Computed values

According to DFT (r2SCAN), Cu2SnSiBr12 (P-1) has a density of states within about 0.4 eV of the Fermi energy of 0.352 states/eV per atom.
At the DFT (r2SCAN) level, V6MnCo (Cmmm) (+1.5% biaxial strain in the (010) plane) shows a distance from cobalt to the furthest atom in its first coordination sphere of 2.553 Å and an out-of-plane strain normal to (010) of -0.940 %.
According to EV93, carbon dioxide (C2/c) (P = 3 GPa) has an electron band mass of 0.73 m₀.
According to DFT (r2SCAN), Ta5WCo4 (P4/mmm) (remark: doubtful: a missing or small moment may come from starting with too little spin, or none) has a ΔEf of 0.03 eV atom⁻¹.